Simulation summary

According to optB88-vdW//rev-vdW-DF2, HCO on Ir(211) in the presence of preadsorbed EtCp (1.6 ligands/nm²) (1.82 nm² cell) (remark: the same calculation in rev-vdW-DF2 missed its lab check on clean surfaces; the clean surface's cell may differ in width) has a ΔΔE_ads vs. clean surface (positive = weaker binding) of -0.02 eV. At the LAK on r²SCAN geometries level, a Zn atom (bonded to 5 O at 1.97 to 2.35 Å) in amorphous In-Zn oxide (In:Zn = 1:2) (defect-free, quenched sample 3) (remark: such values missed their lab check; a learned potential made the glass) shows a ⁶⁷Zn quadrupole coupling constant (C_Q) of 25.6 MHz. According to HSE06 ΔSCF on r²SCAN geometries, a hydrogen interstitial in zinc-blende CdTe (charge +1, atom: Te with 1 H at 1.67 Å and 3 Cd at 2.93 to 2.94 Å, 1.7 Å from the defect) (remark: such values missed their lab check, which had only other elements) has a binding-energy shift of the Te 3d photoemission peak from its position in the defect-free material of 1.34 eV. According to r2SCAN, Al3Nb [I4/mmm] (D022 structure, in tension along [100], other stresses relaxed) (remark: not checked against measurements; in r2SCAN an instability sets in before the peak) has an engineering strain at the peak of the tensile stress–strain curve of 15.7 %.